Computed values

Mg3CuZn2CdSi2 [Amm2] was studied in rSCAN (remark: doubtful: it includes the strain energy of another functional's geometry), where its ΔHf equals 0.0 eV/atom.

Hf2MoPd [Fm-3m] was studied in r2SCAN+D3(BJ)+SOC, where its ΔHf equals -0.4 eV/atom.

InSb2Te3Se [Pm] was studied in rev-vdW-DF2, where its ΔHf equals -0.2 eV/atom.

Ba3Cu2Si4 [C2/m] was studied in r2SCAN+SOC, where its ΔHf equals -0.4 eV/atom.

Within MACE-MPA-0+D3(BJ) (machine-learned potential), BaSr3Cu4O6 [P1] is found to have a ΔHf of -1.8 eV/atom.

Within r2SCAN+rVV10, an ultrathin sheet of BiRhBr6 [C2] (1-layer-thick film) (remark: doubtful: it includes the strain energy of another functional's geometry) is found to have a ΔHf of -0.8 eV/atom.

Sc6Zn2Cd3Si [Amm2] was studied in r2SCAN+D3(BJ), where its ΔHf equals -0.4 eV/atom.

BaSr2Ag3O6 [C2/m] was studied in BEEF-vdW, where its ΔHf equals -1.5 eV/atom.

Within r2SCAN, Pt5Zn4Ga [P4/mmm] is found to have a ΔHf of -0.6 eV/atom.

Within r2SCAN+SOC, Mo4BSi [P4/mcc] is found to have a ΔHf of -0.3 eV/atom.

Within PBEsol, barium metatitanate [C2/m] is found to have a ΔHf of -3.1 eV/atom. Measurements on BaTiO3 (P4mm) find a formation enthalpy of -1659.8 kJ/mol (298 K).

Ca3AlO [Pm-3m] was studied in HSE06, where its ΔHf equals -1.3 eV/atom.